Calculated properties

Compound	Space group	System	Method	Remark	Conduction band minimum below the vacuum level [eV]	expt.
W<sub>2</sub>Se<sub>3</sub>S	Cm	two-dimensional crystal, number of layers: 2	LDA	doubtful	4.0	-
B<sub>2</sub>NP	R3m	(11-20) surface, 8.7 Å thick layer	r²SCAN	-	4.4	-
InGaN<sub>2</sub>	P3m1	(11-20) surface, 6.7 Å thick layer	HSE06@PBE	-	4.4	-
NaAsF<sub>6</sub>	Fm-3m	(001) surface, 8.1 Å thick layer	PBEsol+D3	-	5.0	-
rutile TiO<sub>2</sub>	-	(100) surface, 4.6 Å thick layer	revPBE	-	4.6	TiO2 (rutile, P42/mnm): electron affinity = 4 eV (single crystal, derived from Au barrier height, assuming effective mass 9 m0, Au Schottky barrier)
SnSiO4	P21	(100) surface, 9.3 Å film	rSCAN	-	5.6	-
In<sub>3</sub>Ga<sub>2</sub>P<sub>2</sub>As<sub>3</sub>	R3m	(11-20) surface, 4.1 Å thick layer	LDA	-	3.7	-
Lu2Se3	Immm	(010) surface, 11.0 Å film	r²SCAN	-	3.9	-
Cs<sub>5</sub>RbCl<sub>6</sub>	P-3m1	(10-10) surface, 8.4 Å thick layer	HSE06@PBE	-	1.7	-
Cu<sub>2</sub>GeSe<sub>3</sub>	Cc	(010) surface, 17.9 Å thick layer	GGA-PBE	-	4.7	-
SrCaH<sub>4</sub>	Pmc2<sub>1</sub>	(010) surface, 13.9 Å thick layer	HSE06+D3(BJ)	-	1.0	-
P	-	two-dimensional crystal	revTPSS	-	4.3	-
CdHgS2	Pmn21	(100) surface, 8.5 Å film	r²SCAN	-	4.4	-
Cu<sub>2</sub>GaAlO<sub>4</sub>	P-3m1	(11-20) surface, 7.3 Å thick layer	GGA-PBE	-	3.7	-
zinc-blende ZnO	-	(110) surface, 9.7 Å thick layer	r²SCAN	-	4.6	ZnO (P63mc): electron affinity = 4.35 eV (approximate)
GeSe2	Fdd2	(010) surface, 15.7 Å film	GGA-PBEsol	-	4.5	-
Mg<sub>2</sub>SSe	P3m1	(11-20) surface, 4.1 Å thick layer	HSE06	-	3.0	-
SnSi<sub>2</sub>N<sub>4</sub>	P2<sub>1</sub>/m	(010) surface, 7.6 Å thick layer	HSE06@PBE	-	5.3	-
BN	P-6m2	two-dimensional crystal, 1-layer slab	GGA-PBE	-	1.2	BN (cubic, F-43m): electron affinity = -0.3 eV
rutile GeO<sub>2</sub>	-	(100) surface, 8.9 Å thick layer	rSCAN	-	6.1	-
InAlNSb	R3m	(11-20) surface, 3.9 Å thick layer	GGA-PBE	-	3.7	-
Nb<sub>2</sub>AsP	Pc	(010) surface, 14.3 Å thick layer	GGA-PBEsol	-	4.1	-
α-CsHF<sub>2</sub>	-	(100) surface, 9.2 Å thick layer	LDA	-	1.0	-
GeSiCSn	R3m	(11-20) surface, 7.5 Å thick layer	GGA-PBE	-	4.3	-
LiAg<sub>2</sub>Br<sub>3</sub>	Cmmm	(010) surface, 8.4 Å thick layer	GGA-PBEsol	-	4.1	-
wolframite InTaO4	P2/c	(001) surface, 10.3 Å film	r2SCAN+rVV10	-	3.7	-
LaBiO<sub>2</sub>I<sub>2</sub>	P4mm	two-dimensional crystal, 1-layer slab	r2SCAN+rVV10	doubtful	4.8	-
GaAlNAs	R3m	(11-20) surface, 7.1 Å thick layer	revPBE	-	3.8	-
cubic AlN	F-43m	(110) surface, 6.2 Å thick layer	LAK	-	2.9	AlN (phase not stated): electron affinity = 1.9 eV (clean surface, approximate)
Ga<sub>2</sub>TeSe	R3m	two-dimensional crystal, number of layers: 3	r²SCAN	doubtful	3.7	-
InCu<sub>3</sub>O<sub>2</sub>	R-3m	(0001) surface, 6.5 Å thick layer	PBE+D3(BJ)	-	3.8	-
GeTe	-	(11-20)-oriented film, film thickness ~13 Å	RPBE	-	4.0	-